First-principles data

Ir(CO)3/Ir(100) was studied in rev-vdW-DF2, where its shortest Ir(adsorbate)–Ir(surface) bond length equals 2.63 Å, its closest C(ads)–Ir(surf) contact equals 2.02 Å, its longest Ir-C bond length in the adsorbate equals 2.06 Å and its longest C-O bond length in the adsorbate equals 1.18 Å.